First-principles data

Within transition-state theory on rev-vdW-DF2//r2SCAN+rVV10, the ligand transfer F* + Si(CH3)4 → CH3* + SiF(CH3)3, which hands CH3 to a top Pb atom (originally bonded to 7 F) on β-PbF2(111) (1.35 nm² cell) (remark: r2SCAN+rVV10 missed its lab check on barriers; a lower path may exist; a surface atom is also pulled from its site) is found to have a log10 of the rate constant of crossing the barrier in s⁻¹ (from the adsorbed state, 150 °C) of -10.1, a log10 of the rate constant of crossing the barrier in s⁻¹ (from the adsorbed state, 250 °C) of -5.9 and a log10 of the rate constant of crossing the barrier in s⁻¹ (from the adsorbed state, 350 °C) of -3.0.

The reaction GeCl3* + H* → GeCl2* + HCl(g) (elimination from an adsorbed fragment; the group's Cl leaves with the other site's H, and its Ge atom bonds to that site) at two bonded surface atoms (Ge-GeCl3 and Ge-H) on Si(110) slab with the remaining surface sites capped by H atoms (1.25 nm² cell) was studied in transition-state theory on HSE06-D3(BJ)//r2SCAN+rVV10 (remark: not checked against measurements; the saddle may be that of another motion), where its log10 of the rate constant of crossing the barrier in s⁻¹ (400 °C) equals -0.2, its log10 of the rate constant of crossing the barrier in s⁻¹ (600 °C) equals 3.2, its log10 of the rate constant of crossing the barrier in s⁻¹ (800 °C) equals 5.3 and its log10 of the rate constant of crossing the barrier in s⁻¹ (1000 °C) equals 6.8.

The reaction O-H* + AlHMe2 → O-AlMe2* + H2 (first ligand exchange) on hydroxylated α-Al₂O₃(0001) with 15.3 bridging OH per nm² (1.37 nm² cell) was studied in transition-state theory on HSE06-D3(BJ)//r2SCAN+rVV10 (remark: r2SCAN+rVV10 missed its lab check on barriers; a higher saddle may lie on the way; other bonds change too), where its log10 of the rate constant of crossing the barrier in s⁻¹ (from the adsorbed state, 100 °C) equals 7.6, its log10 of the rate constant of crossing the barrier in s⁻¹ (from the adsorbed state, 200 °C) equals 8.7, its log10 of the rate constant of crossing the barrier in s⁻¹ (from the adsorbed state, 300 °C) equals 9.4 and its log10 of the rate constant of crossing the barrier in s⁻¹ (from the adsorbed state, 400 °C) equals 9.8.

The reaction O-H* + YCp3 → O-Y(C5H5)2* + CpH (first ligand exchange) on hydroxylated bixbyite Y₂O₃(111) with 3.1 bridging OH/nm² (1.94 nm² cell) was studied in transition-state theory on ωB97M-V//r2SCAN+rVV10 (remark: r2SCAN+rVV10 missed its lab check on barriers; a higher saddle may lie on the way), where its log10 of the rate constant of crossing the barrier in s⁻¹ (from the adsorbed state, 100 °C) equals 0.8, its log10 of the rate constant of crossing the barrier in s⁻¹ (from the adsorbed state, 200 °C) equals 3.4, its log10 of the rate constant of crossing the barrier in s⁻¹ (from the adsorbed state, 300 °C) equals 5.1 and its log10 of the rate constant of crossing the barrier in s⁻¹ (from the adsorbed state, 400 °C) equals 6.3.

The reaction O-SiH2(NHtBu)* + O3 → O-SiH(NHtBu)(OOOH)* (oxidant's insertion; following O-H* + SiH2(NHtBu)2 → O-SiH2(NHtBu)* + tBuNH2; the grafted Si is bonded to one O of the surface) on α-cristobalite SiO₂(101) with 4.9 single Si-OH groups per nm² (1.63 nm² cell) was studied in transition-state theory on r2SCAN+rVV10 (remark: not checked against measurements; one determinant describes ozone poorly), where its log10 of the rate constant of crossing the barrier in s⁻¹ (from the adsorbed state, 300 °C) equals 11.3 and its log10 of the rate constant of crossing the barrier in s⁻¹ (from the adsorbed state, 400 °C) equals 11.3.

Within transition-state theory on RPBE//r2SCAN+rVV10, the reaction NH3 → NH2* + H* (dissociative adsorption) on bare TiO₂(110) (rutile) (1.15 nm² cell) (remark: r2SCAN+rVV10 missed its lab check on barriers; sensitive to the slab's thickness) is found to have a log10 of the rate constant of crossing the barrier in s⁻¹ (from the adsorbed state, 100 °C) of 2.5, a log10 of the rate constant of crossing the barrier in s⁻¹ (from the adsorbed state, 200 °C) of 4.5, a log10 of the rate constant of crossing the barrier in s⁻¹ (from the adsorbed state, 300 °C) of 5.8 and a log10 of the rate constant of crossing the barrier in s⁻¹ (from the adsorbed state, 400 °C) of 6.8.

The reaction OH* + H* → H2O(g) (recombinative desorption) at an adatom and the nearest rest atom (N-H and Ga-OH) on otherwise H-covered GaN(0001)-2×2 with N adatoms (1.05 nm² cell) was studied in transition-state theory on r2SCAN+rVV10 (remark: this method missed its lab check on barriers; the products lie above the transition state; the saddle may be that of another motion), where its log10 of the rate constant of crossing the barrier in s⁻¹ (700 °C) equals -0.5, its log10 of the rate constant of crossing the barrier in s⁻¹ (900 °C) equals 1.8 and its log10 of the rate constant of crossing the barrier in s⁻¹ (1100 °C) equals 3.4.

Within transition-state theory on HSE06-D3(BJ)//r2SCAN+rVV10, the etch step *Zn + *SH + HCl(g) + H2O(g) → *Zn-Cl + H2O(g) + H2S(g) (HCl turning SH into H2S, with H2O as the proton's relay) on ZB ZnS(110) with H₂S at one per top Zn site, one in three dissociated to SH and H (1.22 nm² cell) (remark: not checked against measurements; the reference surface relaxed to a lower form) is found to have a log10 of the rate constant of crossing the barrier in s⁻¹ (from the adsorbed state, 25 °C) of 2.2, a log10 of the rate constant of crossing the barrier in s⁻¹ (from the adsorbed state, 250 °C) of 7.2 and a log10 of the rate constant of crossing the barrier in s⁻¹ (from the adsorbed state, 600 °C) of 10.0.